r2SCAN meta-GGA predicts that platinum antimonide (Pt$_{3}$Sb) (#65) has a bulk resistivity times mean free path along the axis where the product is largest of 14.9 ×10⁻¹⁶ Ω m².